Simulation summary

Calculations on a gold atom occupying a nickel lattice site (Au(Ni)) in Ni1 Ta3 in Pm-3n (1 of 8 replaced) with DFT-HSE06 yield a substitution energy E_sub of 0.06 eV. Calculations on Cu substituting for Cr in CrSnO2 in P63/mmc (1 in 8) with DFT-PBEsol yield a substitution energy E_sub of 2.99 eV. Calculations on a hafnium atom occupying a titanium lattice site (Hf(Ti)) in Pt9 Ti2 Zr1 in P4/mmm (1 of 4 replaced) with DFT-PBEsol yield a substitution energy E_sub of -0.81 eV. Calculations on Bi substituting for Hg in CdHg3Se3Te in R3m (1 in 12) with PET-OMat-S (machine-learned potential) yield a substitution energy E_sub of 0.21 eV. With DFT-HSE06, we obtain for a gallium atom occupying a mercury lattice site (Ga(Hg)) in Cd2 Hg2 Se1 Te3 in P-4m2 (1 of 8 replaced) (remark: doubtful: it includes the strain energy of another functional's geometry) a substitution energy E_sub of 0.42 eV. Calculations on a tungsten atom occupying a copper lattice site (W(Cu)) in 3R β-CuCNS in R3m (1 of 8 replaced) with AM05 (remark: doubtful: it includes the strain energy of another functional's geometry) yield a substitution energy E_sub of 4.50 eV. With DFT-PBEsol, we obtain for Y substituting for La (site 2 of 2) in La6RuIr2Rh in R3 (1 in 18) a substitution energy E_sub of -0.05 eV. Calculations on an arsenic atom occupying an antimony lattice site (As(Sb)) in Ba1 Mg2 Sb2 in C2/c (1 of 16 replaced) with MACE-MPA-0 (machine-learned potential) yield a substitution energy E_sub of -0.38 eV. With DFT-HSE06, we obtain for F substituting for O (site 1 of 2) in MgBi2O6 in P42/mnm (1 in 24) (remark: doubtful: it includes the strain energy of another functional's geometry) a substitution energy E_sub of -1.79 eV. With DFT-HSE06, we obtain for Cl substituting for Se (site 2 of 4) in Pb7Se4Te3 in Cm (1 in 12) (remark: doubtful: it includes the strain energy of another functional's geometry) a substitution energy E_sub of 0.03 eV. Calculations on Pb substituting for In (site 1 of 2) in YScInN3 in C2 (1 in 6) with PET-OMat-S (machine-learned potential) yield a substitution energy E_sub of 1.92 eV. Calculations on Ti substituting for Ta in TaAl2 in Pnma (1 in 8) with r2SCAN+rVV10 yield a substitution energy E_sub of -0.55 eV. Calculations on a lead atom occupying an indium lattice site (Pb(In)) (site 2 of 2) in In3 Mg12 Rh1 in P4/mmm (1 of 6 replaced) with LAK (remark: doubtful: it includes the strain energy of another functional's geometry) yield a substitution energy E_sub of 0.35 eV. Calculations on a manganese atom occupying a cobalt lattice site (Mn(Co)) in B1 Ca1 Co2 P1 in I4mm (1 of 10 replaced) with DFT-HSE06 yield a substitution energy E_sub of 1.68 eV. Calculations on Tl substituting for Cd in AgCuCdSiS4 in I-4 (1 in 4) with MACE-MPA-0+D3(BJ) (machine-learned potential) yield a substitution energy E_sub of 1.03 eV. Calculations on an iridium atom occupying an indium lattice site (Ir(In)) in cubic indium phosphide in F-43m (1 of 16 replaced) with DFT (LDA) yield a substitution energy E_sub of 1.72 eV. Calculations on O substituting for C in SrMo2Si2C in P4/mmm (1 in 4) with DFT-HSE06 yield a substitution energy E_sub of -2.58 eV. Calculations on Zn substituting for Al (site 2 of 3) in InGaAl3N5 in Cm (1 in 9) with DFT-r2SCAN yield a substitution energy E_sub of 4.50 eV. With DFT-HSE06, we obtain for a titanium atom occupying a gold lattice site (Ti(Au)) in A15 Ta3Au in Pm-3n (1 of 8 replaced) a substitution energy E_sub of -1.15 eV. With DFT-HSE06, we obtain for a phosphorus atom occupying a germanium lattice site (P(Ge)) (next to 1 Ge and 3 Sn) in Ge7 Sn5 in P3 (1 of 21 replaced) (remark: doubtful) a substitution energy E_sub of 0.20 eV. With DFT-PBEsol, we obtain for a hafnium atom occupying a gadolinium lattice site (Hf(Gd)) in Ag1 Gd1 Mg1 in P31m (1 of 9 replaced) (remark: not the ground state) a substitution energy E_sub of 1.19 eV. Calculations on an aluminum atom occupying a silicon lattice site (Al(Si)) (site 4 of 7) in C7 Ge1 Si7 Sn1 in P3m1 (1 of 21 replaced) with DFT (LDA) (remark: doubtful: it includes the strain energy of another functional's geometry) yield a substitution energy E_sub of -1.29 eV. Calculations on a lithium atom occupying a silver lattice site (Li(Ag)) in Ag1 Ba1 F1 Te1 in P4/nmm (1 of 8 replaced) with DFT-HSE06 (remark: doubtful: it includes the strain energy of another functional's geometry) yield a substitution energy E_sub of -1.47 eV. Calculations on a tungsten atom occupying a zirconium lattice site (W(Zr)) in Ag1 Zn2 Zr1 in P4/mmm (1 of 8 replaced) with MACE-MPA-0 (machine-learned potential) yield a substitution energy E_sub of 1.57 eV. With DFT-PBEsol, we obtain for Cd substituting for Ca in SrCaRh2Ge2 in P4mm (1 in 4) a substitution energy E_sub of 1.14 eV. Calculations on Ge substituting for Al (site 4 of 4) in In2Al4N3P3 in P3m1 (1 in 12) with DFT (LDA) (remark: doubtful: it includes the strain energy of another functional's geometry) yield a substitution energy E_sub of 1.36 eV. With DFT-PBEsol, we obtain for Nb substituting for W in HfWTi2O8 in P-4m2 (1 in 4) (remark: doubtful) a substitution energy E_sub of -2.48 eV. Calculations on a magnesium atom occupying an arsenic lattice site (Mg(As)) in As1 Cu3 S4 in P-43m (1 of 4 replaced) with PET-MAD-S 1.6 (machine-learned potential) yield a substitution energy E_sub of -2.44 eV. Calculations on a vanadium atom occupying a titanium lattice site in Co3 Ti2 Y1 in P4/mmm (1 of 8 replaced) with DFT-PBEsol (remark: doubtful: the cells may be in different spin or electronic states, so their differences needn't come from the stated change) yield a substitution energy E_sub of 0.60 eV. Calculations on a copper atom occupying a nickel lattice site (Cu(Ni)) (site 1 of 3) in Co1 Ni7 in P-6m2 (1 of 21 replaced) with PET-OMat-S (machine-learned potential) yield a substitution energy E_sub of 0.12 eV. Calculations on a silver atom occupying a platinum lattice site (Ag(Pt)) (site 2 of 3) in monoclinic Pt3Si (1 of 24 replaced) with DFT-HSE06 yield a substitution energy E_sub of 1.15 eV. Calculations on Ti substituting for Hg in stannite Cu2HgGeS4 in I-42m (1 in 5) with DFT-PBEsol yield a substitution energy E_sub of -1.47 eV.